| formula | system | theory | shortest bond length As-Ga [Å] | longest bond length As-Ga [Å] | bond length As-W (to the adsorbate) [Å] |
|---|---|---|---|---|---|
| bare GaAs(110) | surface As atom (bonded to 3 Ga, and to W of the adsorbate; 0.2 Å below the adsorbate-free surface's top heavy atom) beside intact adsorbed WF6, coverage 0.74 per nm² | r²SCAN+rVV10 | 2.44 | 2.47 | 2.83 |